First-principles data

splitting of AsI(g) into atomic arsenic and atomic iodine / PBE0-D3(BJ)//ωB97X-D3(BJ) (remark: not checked against measurements) / bond strength (BDE, 0 K): 2.22 eV
the gas-phase dissociation GeClBr → GeCl + Br / ωB97M-V//ωB97X-D3(BJ) (remark: not checked against measurements) / bond strength (BDE, 0 K): 3.38 eV